DFT results

compound & symmetry & theory & remark & result \\
\hline
MnGe2O5 & P-1 & MACE-MPA-0 (machine-learned potential) & not the ground state & lowest zone-center optical phonon frequency (negative if imaginary) 74.34 cm^-1 \\
tetragonal Pd$_{12}$CoSn$_{3}$ & No. 123 & optPBE-vdW & - & density of states within about 0.4 eV of the Fermi energy 0.714 states/eV per atom; degree of spin polarisation around E$_{F}$ -21.74 %; highest spin magnetic moment among all atomic sites 2.089 Bohr magnetons \\